## solid Mo(dmamp)2(NtBu)2, molecular crystal, space group P-1, Z = 2 in the primitive cell, hypothetical structure based on the W analogue
r2SCAN+rVV10//rev-vdW-DF2 results
remark: the same calculation in rev-vdW-DF2 missed its lab check on differences between like compounds; melting and decomposition are ignored
log10 VP (Pa, 25 °C): -4.6
log10 VP (Pa, 100 °C): -0.1
log10 VP (Pa, 150 °C): 2.1
log10 VP (Pa, 200 °C): 3.8
equilibrium sublimation temperature at p = 1 Torr: 424 K

## bare (110)-oriented NiAl surface, ordered monolayer of the carboxylic acid C12H24O3 (R-COOH → RCOO* + ½ H2, R = 11-hydroxyundecyl), Γ = 3.46 molecules nm⁻², 2/cell
r2SCAN+rVV10 on rev-vdW-DF2 geometries results
remark: not checked against measurements
energy change per molecule on reaction of the gas with the uncoated surface (negative if energy is released): -2.44 eV
bare-substrate work function: 4.86 eV

## a-InGaZnO (In:Ga:Zn = 5:1:6), Ga atom (bonded to 5 O; to 4 O without the defect; 3.47 Å from the defect) at an O vacancy holding two H (charge 0; as two H on metals; the missing O was bonded to 4 Zn; nearest metals Zn at 1.9 Å, Zn at 1.9 Å, Zn at 1.9 Å, Zn at 2.2 Å and Ga at 3.5 Å)
LAK on r2SCAN geometries results
remark: such values missed their lab check; a learned potential made the glass
nuclear quadrupole coupling constant C_Q of ⁷¹Ga: -13.0 MHz

## Ru substituting for Sc at the coincidence interface of Al3Sc(111) with Ta-terminated WC-type TaN(0001), one solute atom per 0.87 nm², matched at 1:4 surface cells, rotated by 0°, TaN strained by -1.6% and -1.6%
PBEsol results
remark: not checked against measurements; an idealized interface, with no sites tried inside the TaN
energy change on moving the solute from a substitutional site in bulk Al3Sc to the most stable segregation site: -1.00 eV